Q: What does PBEsol give for ordered MoAs0.5P0.5 in #26?
A: The cell volume per atom is 15.0 Å³/atom.